DFT results

PdSi$_2$P$_3$ (space group No. 44), neutral phosphorus vacancy (VP) (next to 1 Pd and 3 Si), supercell size: 30 atoms, reference: pure elements
functional: r2SCAN meta-GGA
formation enthalpy: 3.2 eV

Ta2Nb4Si5 (space group C2/c), neutral Nb-on-Ta antisite, 44-atom cell, from the pure elements
functional: DFT (PBEsol)
formation enthalpy: -0.2 eV

Cu$_2$RhTa (space group No. 119), neutral tantalum vacancy (VTa), supercell size: 36 atoms, reference: pure elements
functional: SevenNet-0 (machine-learned potential)
remark: doubtful: it relaxed to a cell whose proportions differ from the given one's by over 8%
formation enthalpy: 1.3 eV

pyrope (Al$_2$Mg$_3$Si$_3$O$_{12}$), neutral aluminum-on-silicon antisite defect (AlSi), supercell size: 80 atoms, reference: pure elements
functional: r2SCAN meta-GGA
formation enthalpy: 2.8 eV